Computed values

compound  symmetry  case  functional  remark  result
hydroxylated m-HfO2(001) with 7.6 bridging OH/nm²  -  band of the antisymmetric Hf-O stretch of O bonded to three Hf (mixed with the bend of OH bonded to three Hf; skeletal bend at Hf bonded to three Cl and three O; the 2nd highest in wavenumber of 3 such; one mode per cell) at the reacting site after the step O-H* + HfCl4 → O-HfCl3* + HCl, 1.1 nm² supercell  r²SCAN+rVV10  such values missed their lab check in r2SCAN+rVV10; the product may have lower forms; less sure, as it couples to atoms that were held  harmonic vibrational frequency 594 cm-1
alpha-quartz SiO2  P3221  N on O's site next to interstitial F, charge -1, C1 symmetry, local vibrational mode: the only one, an asymmetric Si-N-Si stretch, in a phonon gap  r2SCAN  its lab check passed, but had no case like this  harmonic frequency 1023 cm-1; localised-mode wavenumber in the harmonic approximation for ¹⁵N rather than ¹⁴N on the defect's N site 1002 cm-1
H-passivated Si(110) surface with one H bonded to each top-layer Si  -  gain peak (mostly the umbrella of CH3 bonded to Si) in the infrared difference spectrum (after less before, reacting groups only, field normal to the surface, 20 cm-1 line width) of the step Si-H* + SiMe3(NMe2) → Si-SiMe3* + HNMe2, 1.3 nm² supercell  r²SCAN+rVV10  the product may have lower forms  harmonic vibrational frequency 1266 cm-1
NH2/NH-terminated β-Si3N4(0001) (6.0 NH2 nm⁻², 6.0 NH nm⁻²)  -  band of the symmetric N-H stretch of weakly hydrogen-bonded NH2 bonded to Si (4 modes per cell) at the reacting site before the step N-H* + SiMe3(NMe2) → N-SiMe2(NMe2)* + CH4, 1.5 nm² supercell  rev-vdW-DF2  such values missed their lab check in r2SCAN+rVV10  harmonic freq. (intensity-weighted avg.) 3392 cm-1